Simulation summary

PtCuAl3 in P-3m1, Pb replacing Al (next to 6 Al, 1 Cu and 4 Pt), site fraction 1/18
functional: optB86b-vdW
remark: doubtful: it includes the strain energy of another functional's geometry
substitutional energy: 2.63 eV

2H-GaAs, (10-10)-oriented surface, 10.5 Å slab
functional: DFT (r2SCAN)
E_vac − E_CBM: 3.77 eV
experiment: GaAs (F-43m): electron affinity 4.07 eV (p-type)

Sn3PbI8 in P-3m1
functional: PBE+D3(BJ)
hole conductivity effective mass (directional harmonic mean): 0.685 mₑ
Hill-averaged shear modulus G_H: 7.31 GPa
E_VRH: 18.70 GPa
C11: 28.48 GPa
C12: 8.68 GPa
C13: 8.85 GPa

Ge7Si in P3m1, Mn replacing Si, site fraction 1/4
functional: DFT-PBEsol
a-axis length: 4.001 angstrom
unit-cell edge length c: 13.02 angstrom
⟨d⟩ from the doped site to its 4 NNs: 2.401 angstrom
volumetric strain based on volume per atom: 0.131 %

Ge3Si in P3m1, neutral Ge vacancy (site 2 of 6), cell size N_atoms = 32
functional: DFT-PBE
mean outward relaxation of the nearest neighbours around the defect: -0.156 angstrom
max. displacement of host atoms: 0.389 angstrom

rutile SnO2 in P42/mnm, (110) surface, 6.8 Å film
functional: MACE-MPA-0+D3(BJ) (machine-learned potential)
E_surf: 1.25 J/m^2

GaAl4P5 in I-4, (1 0 0)-oriented surface, 4.3 Å slab
functional: DFT-PBE
ionization energy: 5.77 eV

KFe2As2 in I4/mmm, (101) surface, 7.2 Å film
functional: PW91
D(E) averaged from about 0.2 eV below to about 0.2 eV above E_F: 0.788 states/eV per atom
electron spin polarization in an energy window around E_F: -55.15 %
maximum local spin moment: 2.147 μ_B

NbVO5 in Pmn21, (1 0 0)-oriented surface, 9.3 Å slab
functional: LAK
remark: doubtful: it includes the strain energy of another functional's geometry
E_surf: 0.77 J/m^2

BiSbSeTe2 in R3m
functional: PBE+D3(BJ)
remark: doubtful: the gap is so narrow that the bands may be crossed or inverted
theoretical band gap: 0.13 eV

MgZnO2 in P3m1, (11-20)-oriented surface, 6.6 Å slab
functional: DFT-PBE
ionization energy: 5.73 eV

ZrSnS2Se2 in Pm, nanosheet, 2-layer stack
functional: PBE+D3(BJ)
cleavage energy E_cl: 0.37 J/m^2

CuAu-type InGaAs2
functional: AM05
theoretical energy separation between the highest filled and lowest empty states: 0.000 eV

BaSrHf2O6 in Cmmm, neutral O self-interstitial, cell size N_atoms = 30
functional: DFT (r2SCAN)
total spin moment per cell: 2 μ_B
maximum local spin moment: 1.189 μ_B

HfTiO4 in P-421m, neutral Hf vacancy, supercell size: 24 atoms, reference: pure elements
functional: DFT-PBE
formation enthalpy: 15.89 eV

TaNb2P3 in P-6m2, neutral P vacancy (next to 3 Nb and 3 Ta), cell size N_atoms = 24
functional: optB88-vdW
D(E) averaged from about 0.4 eV below to about 0.4 eV above E_F: 0.428 states/eV per atom

Ge2SSe3 in P3m1, Sb replacing Se (site 1 of 3), site fraction 1/12
functional: PBE+D3(BJ)
substitutional energy: 0.17 eV

fluorite-type CoSi2, neutral Si-on-Co antisite defect, cell size N_atoms = 24
functional: DFT-PBE
mean outward relaxation of the nearest neighbours around the defect: 0.142 angstrom
max. displacement of host atoms: 0.142 angstrom

ZrSiO4, film, in (001) orientation,, about 13 Å thick, with selenium in place of the outermost oxygen
functional: DFT-PBEsol
E_vac − E_CBM: 4.35 eV

Ta2ZnS4 in P-3m1
functional: PBE+D3(BJ)
theoretical band gap: 0.00 eV

rutile-type SiO2, (0 0 1)-oriented surface, 4.0 Å slab
functional: DFT-PBE
E_vac − E_CBM: 4.91 eV
experiment: SiO2 (amorphous): electron affinity 0.9 eV (300 K, approximate)

MnBi in P63/mmc
functional: WC
heat of formation: 0.28 eV/atom
experiment: formation enthalpy -4.7 kcal/mol (298 K)

zircon-type LuVO4, (1 1 0)-oriented surface, 10.0 Å slab
functional: DFT (r2SCAN)
E_surf: 0.96 J/m^2

Cd8TeS3Se4 in R3m
functional: Stillinger-Weber (force field)
average volume per atom: 27.3 Å³ per atom